Simulation summary

| formula | space group | system | theory | ¹⁷O isotropic hyperfine coupling constant [MHz] | axial component of the ¹⁷O hyperfine tensor, (A∥ − A_iso)/2 [MHz] | oxygen-17 quadrupole coupling constant (QCC) [MHz] | local spin population from Voronoi analysis [electrons] |
|---|---|---|---|---|---|---|---|
| monoclinic HfO2 | P21/c | In on Hf's site next to interstitial H, charge +1, spin 1/2, about C1 symmetry, nucleus: O with 3 Hf at 2.09 to 2.14 Å and 1 O at 2.32 Å, 2.32 Å from the atom with the most spin | DD-PBE0 on HSE06 geometries | -44.9 | -51.0 | -4.80 | 0.312 |